DFT results

A Ti atom (bonded to 5 N at 2.03 to 2.12 Å; 2.2 Å from the defect's centre; 2.1 Å into the electrode from the electrode's outer plane) at an N vacancy (4.2 Å into the electrode from the electrode's outer plane) in a stack of amorphous HfO2 between TiN(001) electrodes was studied in r2SCAN ΔSCF (remark: atoms' shifts narrowly missed their lab check; one small model of the interface; the stack has a lower, rebuilt form), where its Ti 2p binding energy shift with respect to the same atom without the defect equals -0.26 eV.